Calculated properties

Calculations on monoclinic Na₂Ni₂TiO₅ (Pm) with r2SCAN+U yield an atomic volume of 10.3 Å^3/atom.